Simulation summary

amorphous SiO2 with 4.1 OH per 100 Å² of surface, reaction O-H* + MoO2Br2 → O-MoO2Br* + HBr at a full inhibitor layer of acetic acid (bound by AcOH + OH* → C2H3O2* + H2O; 3.4 per nm²), less one molecule per cell,, 1.45 nm² cell by optB88-vdW//r²SCAN+rVV10 (remark: not checked against measurements; one patch of a glass that a learned potential made; the slab has a lower form) => E_TS relative to the separated reactants -0.03 eV, activation barrier relative to the adsorbed state 0.82 eV, transition-state energy difference between the inhibited and uninhibited surfaces (inhibited − uninhibited, each at its best site) -0.03 eV, E(adsorbed products) − E(separated reactants) -0.38 eV, energy of the separated products relative to the separated reactants 0.02 eV
β-Si3N4(0001) surface terminated with 6.0 OH nm⁻² and 6.0 NH nm⁻², reaction O-H* + MoCl5 → O-MoCl4* + HCl, 1.50 nm² cell by rev-vdW-DF2//r²SCAN+rVV10 (remark: r2SCAN+rVV10 missed its lab check on barriers; a higher saddle may lie on the way; the slab has a lower form) => E_TS relative to the separated reactants 0.22 eV
bare (110) face of tungsten, reaction Ru(tmm)(CO)3 → C7H5O3Ru* + H* (by C-H scission; Ru(tmm)(CO)3 = tricarbonyl(trimethylenemethane)ruthenium) at a full inhibitor layer of acetic acid (bound by AcOH → C2H3O2* + ½ H2; 7.4 per nm²), less one molecule per cell,, 1.48 nm² cell by optB88-vdW//r²SCAN+rVV10 (remark: not checked against measurements; a lower path may exist) => E_TS relative to the separated reactants 2.85 eV, activation barrier relative to the adsorbed state 3.27 eV, transition-state energy difference between the inhibited and uninhibited surfaces (inhibited − uninhibited, each at its best site) 7.44 eV